Computed values

Calculations on GeSnSTe (P4/mmm, tetragonal) (at p = 2 GPa) with DFT (r2SCAN) yield a lattice parameter along the a axis of 4.197 Å, a lattice parameter c of 5.771 Å, a mass density of 5.734 g/cm³, an average nearest-neighbour interatomic distance of 2.886 Å, a shortest Sn nearest-neighbour distance of 2.886 Å and a maximum first-shell Sn–neighbour separation r_max of 2.968 Å.
Calculations on Au₄AgPd (C2/m, monoclinic) with DFT (PBEsol) yield an E_form of -0.1 eV/atom.